Cu2NiMnO4 (space group P2/m), neutral Ni monovacancy (V_Ni), Ni-rich
functional: r2SCAN+U
defect formation energy: 3.6 eV